Benchmark for In2TiO5 (Pnma)

Density
- calculated, r²SCAN: 6.23 g/cm³
- calculated, HSE06: 6.28 g/cm³
- calculated, r2SCAN+rVV10: 6.29 g/cm³
- calculated, HSEsol: 6.43 g/cm³
- calculated, r2SCANh: 6.3 g/cm³
- experiment: 6.25 g/cm³ (measured density)